Simulation summary

## KO [Cmce, orthorhombic], ε_[100] = -1.5%, uniaxial
DFT-PBEsol results
strain energy: 0.811 meV atom⁻¹
tension-positive uniaxial stress: -0.824 GPa

## CuAgPS4 [I-4, tetragonal], +1.5% isotropic strain within the (001) plane
DFT (r2SCAN) results
strain energy: 0.992 meV atom⁻¹
average in-plane stress (tensile positive): 0.518 GPa

## NiCoFe2B4 [Amm2, orthorhombic], +1% isotropic strain within the (010) plane
PET-OMat-S (machine-learned potential) results
strain energy: 2.190 meV atom⁻¹
average in-plane stress (tensile positive): 4.382 GPa

## Al2Li3La [P6/mmm, hexagonal], ε_[11-20] = +1%, uniaxial
DFT (r2SCAN) results
strain energy: -3.492 meV atom⁻¹
tension-positive uniaxial stress: -2.834 GPa

## AgZnBi [C2/m], -1.2% biaxial strain in the (010) plane
PET-OMat-S (machine-learned potential) results
strain energy: 1.333 meV atom⁻¹
average in-plane stress (tensile positive): -0.816 GPa

## Ga3B3As4Sb2 [P3m1, trigonal], -1.2% isotropic strain within the (0001) plane
DFT-PBEsol results
strain energy: 2.393 meV atom⁻¹
average in-plane stress (tensile positive): -1.740 GPa

## K3TeO3F3 [R3], -3% biaxial strain in the (0001) plane
DFT (r2SCAN) results
strain energy: 7.295 meV atom⁻¹
average in-plane stress (tensile positive): -2.113 GPa

## Co3Ni4 [I4/mmm], +0.8% uniaxial strain along [001]
PET-OMat-S (machine-learned potential) results
strain energy: 0.375 meV atom⁻¹
tension-positive uniaxial stress: 1.356 GPa

## MgHg4S2Se3 [R3m], -1.5% biaxial strain in the (0001) plane
DFT (r2SCAN) results
strain energy: 3.397 meV atom⁻¹
average in-plane stress (tensile positive): -1.284 GPa

## MgZn4STe4 [I-4m2], +1.5% uniaxial strain along [110]
SevenNet-0 (machine-learned potential) results
strain energy: 0.576 meV atom⁻¹
tension-positive uniaxial stress: 0.439 GPa

## Cu4CoNb [F-43m, cubic], -1.5% isotropic strain within the (001) plane
DFT (r2SCAN) results
strain energy: 6.066 meV atom⁻¹
average in-plane stress (tensile positive): -5.417 GPa

## SnPbTe2 [P4/mmm, tetragonal], -0.75% isotropic strain within the (001) plane
MS-PBEl results
strain energy: 1.460 meV atom⁻¹
average in-plane stress (tensile positive): -0.946 GPa

## CdAl4SbAs3Se [Pm], +1.5% biaxial strain in the (100) plane
PET-OMat-S (machine-learned potential) results
strain energy: 4.360 meV atom⁻¹
average in-plane stress (tensile positive): 1.776 GPa

## chalcopyrite MgSiAs2 [I-42d, tetragonal], -3% isotropic strain within the (100) plane
DFT (LDA) results
strain energy: 12.31 meV atom⁻¹
average in-plane stress (tensile positive): -2.921 GPa

## ZrNa2SeO6 [R-3, rhombohedral], -1% isotropic strain within the (0001) plane
DFT-PBEsol results
strain energy: 2.316 meV atom⁻¹
average in-plane stress (tensile positive): -3.090 GPa

## 2H-BaNiO3 [P63/mmc], +2% biaxial strain in the (0001) plane
MACE-MPA-0 (machine-learned potential) results
strain energy: 7.644 meV atom⁻¹
average in-plane stress (tensile positive): 4.397 GPa

## NiPt2Fe [P4/mmm, tetragonal], ε_[100] = -0.5%, uniaxial
MACE-MPA-0 (machine-learned potential) results
strain energy: 0.189 meV atom⁻¹
tension-positive uniaxial stress: -0.895 GPa

## Ni3Co3Fe [P63/m, hexagonal], -2.4% isotropic strain within the (0001) plane
EAM (force field) results
strain energy: 15.88 meV atom⁻¹
average in-plane stress (tensile positive): -10.21 GPa

## Bi4Pt4Zr2Hf [I-42m, tetragonal], +1.12% shear deformation between [100] and [001]
MACE-MPA-0 (machine-learned potential) results
strain energy: 0.360 meV atom⁻¹
τ: 0.408 GPa

## zinc-blende BeS [F-43m, cubic], -0.75% isotropic strain within the (111) plane
WC results
strain energy: 1.363 meV atom⁻¹
average in-plane stress (tensile positive): -1.786 GPa
hole effective mass (harmonic mean over directions): 0.462 m₀

## Al5InAs5Sb [Cm, monoclinic], ε_[010] = +0.8%, uniaxial
PET-OMat-S (machine-learned potential) results
strain energy: 0.449 meV atom⁻¹
tension-positive uniaxial stress: 0.702 GPa

## ordered In1.75Ga0.25AsBi [Pm, monoclinic], ε_[010] = -0.5%, uniaxial
DFT-PBEsol results
strain energy: 0.108 meV atom⁻¹
tension-positive uniaxial stress: -0.215 GPa

## GeSb6S10 [R-3m, rhombohedral], -1.5% isotropic strain within the (0001) plane
rev-vdW-DF2 results
strain energy: 3.808 meV atom⁻¹
average in-plane stress (tensile positive): -1.689 GPa

## Ga2Te5 [I4/m, tetragonal], +1.12% shear deformation between [001] and [100]
AM05 results
strain energy: 0.237 meV atom⁻¹
τ: 0.209 GPa

## Ge10Sn3SiC2 [Cm], +2.4% uniaxial strain along [010]
SevenNet-l3i5 (machine-learned potential) results
strain energy: 1.927 meV atom⁻¹
tension-positive uniaxial stress: 1.149 GPa

## Nb2SrBa3O9 [P-3m1, trigonal], uniaxial strain ∥ [11-20]: +2.4%, transverse dimensions constant
DFT (r2SCAN) results
strain energy: 4.884 meV atom⁻¹
tension-positive uniaxial stress: 4.483 GPa

## wolframite TaInO4 [P2/c, monoclinic], -0.5% isotropic strain within the (001) plane
PET-OMat-S (machine-learned potential) results
strain energy: 0.510 meV atom⁻¹
average in-plane stress (tensile positive): -1.314 GPa

## Mg2SiGeO6 [P1], +1.5% uniaxial strain along [001], other dimensions held
DFT (r2SCAN) results
strain energy: 1.358 meV atom⁻¹
tension-positive uniaxial stress: 3.155 GPa

## TaFeLaBaO6 [I-4, tetragonal], uniaxial strain ∥ [100]: -2.4%, transverse dimensions constant
DFT-PBEsol results
remark: doubtful
strain energy: 6.217 meV atom⁻¹

## Cs2CuAuCl2Br4 [I4/mmm], -2% uniaxial strain along [100]
DFT (r2SCAN) results
strain energy: 0.911 meV atom⁻¹
tension-positive uniaxial stress: -0.456 GPa

## PtLi7 [Fm-3m], +3% biaxial strain in the (001) plane
MACE-MPA-0 (machine-learned potential) results
strain energy: 0.584 meV atom⁻¹
average in-plane stress (tensile positive): 0.099 GPa

## Mo2TiS6 [Cm, monoclinic], -2% isotropic strain within the (100) plane
r²SCAN+D3(BJ) results
strain energy: 6.877 meV atom⁻¹
average in-plane stress (tensile positive): -3.046 GPa